Computed values

With r²SCAN, we obtain for the 29 O atoms (those within 4 Å of the defect) at an O vacancy with two H 3.5 and 4.1 Å away (charge 0; as two H on metals; the missing O was bonded to 1 In and 2 Ga; the metals nearest to the vacant site are Ga at 2.0 Å, In at 2.0 Å, Ga at 2.3 Å, In at 3.0 Å and In at 3.5 Å) in amorphous ternary oxide containing indium and gallium in a mole ratio of 1 to 2 (remark: not checked against measurements; a learned potential made the glass) an initial-state contribution to the mean oxygen 1s binding-energy shift from the same atoms in the absence of the defect of 0.03 eV.
With r²SCAN, we obtain for the 15 O atoms (those within 4 Å of the defect) at an O vacancy holding one H (charge -1; as H on metal; the missing O was bonded to 1 Ga and 3 Zn; nearest metals Ga at 1.6 Å, Zn at 1.8 Å, Zn at 2.1 Å, Zn at 2.7 Å and Ga at 3.2 Å) in amorphous Ga-Zn oxide (Ga:Zn = 1:5) (remark: not checked against measurements; a learned potential made the glass; metals trap two of the electrons, and in HSE06 such forms are almost never as stable as charge +1; without the cell's charged background, about 0.2 eV higher per unit of positive charge) an initial-state contribution to the mean oxygen 1s binding-energy shift from the same atoms in the absence of the defect of -0.09 eV.
With r²SCAN, we obtain for the 14 non-hydroxyl O atoms (those within 4 Å of the defect) at interstitial H (charge -1; as a hydroxyl; nearest metals In at 2.4 Å, Zn at 2.5 Å, Zn at 2.5 Å, In at 2.6 Å and Zn at 3.4 Å) in amorphous In-Zn oxide (In:Zn = 1:2) (remark: not checked against measurements; a learned potential made the glass; it may ionize in a larger cell; metals trap two of the electrons, and in HSE06 such forms are almost never as stable as charge +1; without the cell's charged background, about 0.2 eV higher per unit of positive charge) an initial-state contribution to the mean oxygen 1s binding-energy shift from the same atoms in the absence of the defect of -0.08 eV.
With r²SCAN, we obtain for the 11 O atoms (those within 4 Å of the defect) at an O vacancy (charge 0; the missing O was bonded to 1 Ga and 3 Zn; nearest metals Zn at 1.5 Å, Ga at 1.6 Å, Zn at 2.0 Å, Zn at 2.7 Å and Zn at 3.5 Å) in amorphous In-Ga-Zn-O (In:Ga:Zn = 1:3:6) (remark: not checked against measurements; a learned potential made the glass) an initial-state contribution to the mean oxygen 1s binding-energy shift from the same atoms in the absence of the defect of -0.06 eV.
With r²SCAN, we obtain for the 10 O atoms (those within 4 Å of the defect) at an O vacancy (charge 0; the missing O was bonded to 1 Ga and 2 Zn; nearest metals Zn at 1.6 Å, Zn at 1.6 Å, Ga at 1.6 Å, Zn at 3.3 Å and Zn at 3.4 Å) in amorphous ternary oxide containing gallium and zinc in a mole ratio of 1 to 2 (remark: not checked against measurements; a learned potential made the glass) an initial-state contribution to the mean oxygen 1s binding-energy shift from the same atoms in the absence of the defect of -0.06 eV.
Calculations on the 12 O atoms (those within 4 Å of the defect) at an O vacancy (charge +2; the missing O was bonded to 3 Ga; nearest metals Ga at 2.7 Å, Ga at 2.7 Å, Ga at 3.3 Å, Zn at 3.3 Å and Ga at 3.3 Å) in amorphous ternary oxide containing gallium and zinc in a mole ratio of 2 to 1 with r²SCAN (remark: not checked against measurements; a learned potential made the glass; without the cell's charged background, about 0.2 eV higher per unit of positive charge) yield an initial-state contribution to the mean oxygen 1s binding-energy shift from the same atoms in the absence of the defect of -0.04 eV.
With r²SCAN, we obtain for the 11 O atoms (those within 4 Å of the defect) at interstitial H (charge -1; as H on metal; nearest metals Zn at 1.6 Å, Zn at 1.8 Å, Zn at 2.2 Å, Zn at 3.3 Å and Zn at 3.3 Å) in amorphous ternary oxide containing indium and zinc in a mole ratio of 1 to 5 (remark: not checked against measurements; a learned potential made the glass; usually not the lowest form at this charge; includes a lasting rearrangement of the glass; without the cell's charged background, about 0.2 eV higher per unit of positive charge) an initial-state contribution to the mean oxygen 1s binding-energy shift from the same atoms in the absence of the defect of -0.09 eV.
Calculations on the 13 O atoms (those within 4 Å of the defect) at an O vacancy holding one H (charge +1; as H on metal; the missing O was bonded to 3 Ga; nearest metals Ga at 1.6 Å, Ga at 1.9 Å, Ga at 3.0 Å, Ga at 3.2 Å and Ga at 3.6 Å) in amorphous ternary oxide containing gallium and zinc in a mole ratio of 5 to 1 with r²SCAN (remark: not checked against measurements; a learned potential made the glass; includes a lasting rearrangement of the glass; without the cell's charged background, about 0.2 eV higher per unit of positive charge) yield an initial-state contribution to the mean oxygen 1s binding-energy shift from the same atoms in the absence of the defect of 0.15 eV.
Calculations on the 13 O atoms (those within 4 Å of the defect) at interstitial H (charge -1; as H on metal; nearest metals Ga at 1.6 Å, Zn at 2.3 Å, Zn at 2.4 Å, Ga at 2.7 Å and Zn at 3.1 Å) in amorphous In-Ga-Zn-O (In:Ga:Zn = 1:3:2) with r²SCAN (remark: not checked against measurements; a learned potential made the glass; usually not the lowest form at this charge; without the cell's charged background, about 0.2 eV higher per unit of positive charge) yield an initial-state contribution to the mean oxygen 1s binding-energy shift from the same atoms in the absence of the defect of -0.15 eV.
Calculations on the 13 O atoms (those within 4 Å of the defect) at an O vacancy (charge 0; the missing O was bonded to 1 In and 2 Ga; nearest metals In at 1.8 Å, Ga at 1.8 Å, Ga at 3.0 Å, Ga at 3.1 Å and Ga at 3.5 Å) in amorphous ternary oxide containing indium and gallium in a mole ratio of 1 to 5 with r²SCAN (remark: not checked against measurements; a learned potential made the glass) yield an initial-state contribution to the mean oxygen 1s binding-energy shift from the same atoms in the absence of the defect of -0.16 eV.
With r²SCAN, we obtain for the 17 O atoms (those within 4 Å of the defect) at an O vacancy holding two H (charge 0; as two H on metals; the missing O was bonded to 1 In, 1 Ga and 1 Zn; nearest metals Ga at 1.8 Å, Zn at 1.9 Å, In at 2.2 Å, Ga at 3.2 Å and Ga at 3.5 Å) in amorphous In-Ga-Zn-O (In:Ga:Zn = 3:2:1) (remark: not checked against measurements; a learned potential made the glass) an initial-state contribution to the mean oxygen 1s binding-energy shift from the same atoms in the absence of the defect of 0.02 eV.
Calculations on the 9 non-hydroxyl O atoms (those within 4 Å of the defect) at interstitial H (charge -1; as a hydroxyl; nearest metals Zn at 2.4 Å, Zn at 2.7 Å, Zn at 2.7 Å, In at 2.8 Å and In at 2.9 Å) in amorphous ternary oxide containing indium and zinc in a mole ratio of 1 to 3 with r²SCAN (remark: not checked against measurements; a learned potential made the glass; it may ionize in a larger cell; metals trap two of the electrons, and in HSE06 such forms are almost never as stable as charge +1; includes a lasting rearrangement of the glass; without the cell's charged background, about 0.2 eV higher per unit of positive charge) yield an initial-state contribution to the mean oxygen 1s binding-energy shift from the same atoms in the absence of the defect of -0.12 eV.
With r²SCAN, we obtain for the 12 O atoms (those within 4 Å of the defect) at an O vacancy (charge +2; the missing O was bonded to 2 In and 1 Ga; nearest metals Ga at 2.0 Å, In at 2.2 Å, In at 2.6 Å, In at 3.0 Å and Ga at 3.4 Å) in amorphous ternary oxide containing indium and gallium in a mole ratio of 2 to 1 (remark: not checked against measurements; a learned potential made the glass; without the cell's charged background, about 0.2 eV higher per unit of positive charge) an initial-state contribution to the mean oxygen 1s binding-energy shift from the same atoms in the absence of the defect of 0.07 eV.